{"formula": "a-InGaZnO4", "case": "O atom (bonded to 1 In, 1 Ga and 1 Zn; 2.88 Å from the defect) at an O vacancy holding one H (charge +1; as H on metal; the missing O was bonded to 2 In, 1 Ga and 1 Zn; nearest metals Ga at 2.0 Å, In at 2.3 Å, Zn at 2.3 Å, In at 2.4 Å and Zn at 3.3 Å)", "xc": "r2SCAN", "remark": "such values missed their lab check; a learned potential made the glass", "nuclear quadrupole coupling constant C_Q of ¹⁷O [MHz]": 4.18, "ηQ": 0.36}